{"compound": "Si2Cl6/GaN(10-10) adsorption system with a bare substrate", "system": "1.01 intact molecules per nm²", "method": "RPBE-D3//r2SCAN+rVV10", "remark": "not checked against measurements; partly dissociated, with a bond stretched by over 18%; at best metastable, as a reacted form is lower in r2SCAN+rVV10", "ΔE_ads (negative means binding) [eV]": -2.00}
{"compound": "SiO2 on (001) silicon", "system": "Si dangling bond (backed by three Si, a centre of the Pb family) near the interface, 0.9 Å into the Si from interface 1, total charge 0, reaction: Si-H + HF → Si-F + H2", "method": "r2SCAN + harmonic transition-state theory", "remark": "one path at one site in one model; only H's modes are counted; no tunnelling; not checked against measurements", "hydrogen/deuterium rate ratio of the forward reaction at 125 °C": 3.4, "hydrogen/deuterium rate ratio of the forward reaction at 400 °C": 2.3, "ratio of reverse rate constants for H and D, kr(H)/kr(D), at 125 °C": 1.9, "ratio of reverse rate constants for H and D, kr(H)/kr(D), at 400 °C": 2.0}
{"compound": "4H-SiC(0001), with one H on each top Si atom, after replacing 9.2 H per nm² by Br", "system": "removal of one surface atom as SiBr4(g), 0.98 nm² cell", "method": "r2SCAN+rVV10", "remark": "not checked against measurements; a rebuilt layer, which a real surface needn't reach; an upper bound; on the hexagonally stacked one of this polytype's two terraces", "lowest-energy removal cost among the sites examined, any ligands taken off the surface [eV]": 4.60}
{"compound": "reconstructed adsorbate-free β-Si3N4(0001)", "system": "one impact of a neutral 5 eV O atom, along the surface normal, targeted 0.1 Å off the highest Si atom, path 0.10 Å from Si (0.6 Å below the top) and 1.66 Å from N (at the top), 0 K slab", "method": "r2SCAN+rVV10 on r2SCAN geometries", "remark": "not checked against measurements; one trajectory, not a mean", "residual energy change of the relaxed slab with the O and everything it emitted, at rest, versus the pristine slab and the isolated projectile [eV]": -3.61}
{"compound": "HfB2", "space_group": "P6/mmm", "system": "tungsten interstitial migration", "method": "optB86b-vdW on r2SCAN geometries", "remark": "not checked against measurements", "energy of the true interstitial relative to the lowest-energy configuration, in which it occupies a host site [eV]": 0.71}
{"compound": "m-ZrO2", "system": "Hf_{Zr}–Ti_{Zr}, charge -1, spin 1/2, about C1 symmetry, nucleus: O with 2 Zr at 2.01 to 2.12 Å and 1 Ti at 2.05 Å, 2.05 Å from the atom with the most spin", "method": "DD-PBE0 on HSE06 geometries", "isotropic ¹⁷O HFCC [MHz]": 4.33, "anisotropic ¹⁷O hyperfine coupling constant b (A∥ = a + 2b) [MHz]": -1.89, "¹⁷O NQCC [MHz]": 0.78, "net unpaired spin inside the atomic Voronoi polyhedron [electrons]": 0.016}
{"compound": "interstitial O near the interface of amorphous HfO2 on amorphous InGa3Zn2O8", "system": "5.9 Å into the amorphous InGa3Zn2O8 from interface 1, bonded to 1 Ga + 1 O + 1 Zn at charge 0, bonded to 3 Ga at charge -2, Fermi level at the VBM of amorphous InGa3Zn2O8, against O2 molecules", "method": "DFT (r2SCAN)", "remark": "one site in one model; not checked against measurements", "formation energy of the 0 charge state [eV]": 1.14}
{"compound": "Br/InP(110) with 4.1 Br atoms nm⁻² adsorbed on the originally clean surface", "system": "reaction Br(g) → Br(surface), A = 1.47 nm² per surface cell", "method": "RPBE//r2SCAN+rVV10", "remark": "r2SCAN+rVV10 missed its lab check on metals; a rebuilt layer, which a real surface needn't reach", "integral reaction energy at this coverage, averaged from zero coverage [eV]": -2.42}